Computed values

Compound	Space group	System	Functional	Remark	Result
CdMgSSe	Pmm2	-	PBEsol	-	reciprocal of the direction-averaged inverse hole effective mass 0.384 mₑ
Ba2ZrTe4	I4/mmm	biaxially strained by -0.8% in the (001) plane	PBE	doubtful	density of states within about 0.2 eV of the Fermi energy 0.109 states/eV per atom